SnMgCu2Se4 [Pmn21]
functional: r2SCAN
calculated least direct gap with spin-orbit coupling: 0.27 eV

BiSr2Ba2SbO [I4mm]
functional: r2SCAN+rVV10
calculated least direct gap with spin-orbit coupling: 0.37 eV

Te2O3F2 [P-1]
functional: r2SCAN+rVV10
calculated least direct gap with spin-orbit coupling: 3.89 eV

NaSn2Cl5 [Pnnm]
functional: r2SCAN+rVV10
calculated least direct gap with spin-orbit coupling: 3.19 eV

CuRb2Cs3Sb2 [R-3m]
functional: r2SCAN+rVV10
calculated least direct gap with spin-orbit coupling: 1.44 eV

Sr3Tl2Br8 [C2/m]
functional: r2SCAN+rVV10
calculated least direct gap with spin-orbit coupling: 4.16 eV

SnPbRbBr5 [C2/c]
functional: r2SCAN+rVV10
calculated least direct gap with spin-orbit coupling: 2.38 eV

SrRbSbS4 [P21/m]
functional: r2SCAN+rVV10
calculated least direct gap with spin-orbit coupling: 2.40 eV

C11H9CuIN3O [P-1]
functional: r2SCAN+rVV10
calculated least direct gap with spin-orbit coupling: 1.30 eV

C22H26F4I2N4O2 [P-1]
functional: r2SCAN+rVV10
calculated least direct gap with spin-orbit coupling: 3.14 eV

ZrTlLiBr6 [P-31c]
functional: r2SCAN+rVV10
calculated least direct gap with spin-orbit coupling: 2.50 eV

RhSb2 [P21/c]
functional: r2SCAN
calculated least direct gap with spin-orbit coupling: 0.18 eV

BiK5Cl8 [I-4]
functional: r2SCAN+rVV10
calculated least direct gap with spin-orbit coupling: 2.96 eV

Sr6N3I2Cl [P-3m1]
functional: r2SCAN+rVV10
calculated least direct gap with spin-orbit coupling: 2.17 eV

Rb2Li3I5 [C2/m]
functional: r2SCAN+rVV10
calculated least direct gap with spin-orbit coupling: 4.33 eV

HfAg2F6 [P42/mnm]
functional: r2SCAN
calculated least direct gap with spin-orbit coupling: 2.66 eV

Ag2BiScS4 [P2/m]
functional: r2SCAN
calculated least direct gap with spin-orbit coupling: 1.33 eV

Pb9K4 [P21/m]
functional: r2SCAN
calculated least direct gap with spin-orbit coupling: 0.53 eV

AuYOS [P2221]
functional: r2SCAN
calculated least direct gap with spin-orbit coupling: 2.28 eV

Sn2SrSe4 [Pnma]
functional: r2SCAN+rVV10
calculated least direct gap with spin-orbit coupling: 1.18 eV

Rb3K2CuSb2 [R-3m]
functional: r2SCAN+rVV10
calculated least direct gap with spin-orbit coupling: 1.45 eV

PaSr2N3 [Fddd]
functional: r2SCAN
calculated least direct gap with spin-orbit coupling: 1.53 eV

C4N4Te [P212121]
functional: r2SCAN+rVV10
calculated least direct gap with spin-orbit coupling: 1.68 eV

LiSbSiO5 [C2/c]
functional: r2SCAN
calculated least direct gap with spin-orbit coupling: 3.94 eV

Sr2AuP [Fm-3m]
functional: r2SCAN+rVV10
calculated least direct gap with spin-orbit coupling: 0.82 eV

Rb2SrSnBr6 [P21/c]
functional: r2SCAN+rVV10
calculated least direct gap with spin-orbit coupling: 3.47 eV

C5H9NO2PbS [P21]
functional: r2SCAN+rVV10
calculated least direct gap with spin-orbit coupling: 3.15 eV

ThCe2Sr3N6 [C2/m]
functional: r2SCAN
calculated least direct gap with spin-orbit coupling: 1.23 eV

PaTlSe3 [R-3]
functional: r2SCAN+rVV10
calculated least direct gap with spin-orbit coupling: 0.73 eV

ScCdTlTe3 [P21/m]
functional: r2SCAN+rVV10
calculated least direct gap with spin-orbit coupling: 1.16 eV

ZrY3Rb3Te8 [R-3m]
functional: r2SCAN+rVV10
calculated least direct gap with spin-orbit coupling: 0.74 eV

Tl2NaRbCl4 [P2/m]
functional: r2SCAN+rVV10
calculated least direct gap with spin-orbit coupling: 3.32 eV